| compound | system | functional | remark | in-plane surface stress τ in the direction of the 5.11 Å cell vector (positive in tension) [N/m] | τ⊥ (surface stress normal to the 5.11 Å cell edge, tension positive) [N/m] | absolute off-diagonal component of the surface stress tensor, with one axis along the 5.11 Å cell edge [N/m] |
|---|---|---|---|---|---|---|
| substrate-free Hf₀.₅Zr₀.₅O₂ film 6 cation layers thick, cut parallel to the (011) plane of the monoclinic P21/c crystal | Hf and Zr in alternate planes, bare | r2SCAN+rVV10 | not checked against measurements | -1.62 | 1.97 | 0.27 |